Computed values

zircon-type HfSiO4(100) with a cubic KMgF3(100) overlayer was studied in r2SCAN+rVV10 with HSE06 band edges, where its valence band offset (KMgF3 relative to HfSiO4) equals -1.84 eV and its conduction band offset (KMgF3 relative to HfSiO4) equals 0.670 eV.
Within r2SCAN+rVV10 with HSE06 band edges, cubic ZnS(111)A with a cubic BaF2(111) overlayer, coincidence cell 2 is found to have a valence band offset (BaF2 relative to ZnS) of -4.22 eV and a conduction band offset (BaF2 relative to ZnS) of 1.21 eV.
Within r2SCAN+rVV10 with HSE06 band edges, cubic BaSnO3(100) with a hexagonal MnTe(10-10) overlayer is found to have a valence band offset (MnTe relative to BaSnO3) of 0.798 eV and a conduction band offset (MnTe relative to BaSnO3) of -0.721 eV.
β-TeO3(10-11) with a B1 CdO(100) overlayer was studied in r2SCAN+rVV10 with HSE06 band edges, where its valence band offset (CdO relative to TeO3) equals 1.93 eV and its conduction band offset (CdO relative to TeO3) equals -0.342 eV.
Within r2SCAN+rVV10 with HSE06 band edges, orthorhombic Y3TaO7(100) with a cubic Ar(110) overlayer, coincidence cell 3 is found to have a valence band offset (Ar relative to Y3TaO7) of -5.53 eV and a conduction band offset (Ar relative to Y3TaO7) of -0.189 eV.
Within r2SCAN+rVV10 with HSE06 band edges, tetragonal CuBSe2(101) with a cubic LiBr(100) overlayer is found to have a valence band offset (LiBr relative to CuBSe2) of -2.69 eV and a conduction band offset (LiBr relative to CuBSe2) of 1.10 eV.
Within r2SCAN+rVV10 with HSE06 band edges, tetragonal SrTiN2(001) with a tetragonal LaOF(001) overlayer is found to have a valence band offset (LaOF relative to SrTiN2) of -1.60 eV and a conduction band offset (LaOF relative to SrTiN2) of 2.88 eV.
Within r2SCAN+rVV10 with HSE06 band edges, cuprite Cu2O(110) with a hexagonal BN(0001) overlayer is found to have a valence band offset (BN relative to Cu2O) of -2.41 eV and a conduction band offset (BN relative to Cu2O) of 1.16 eV.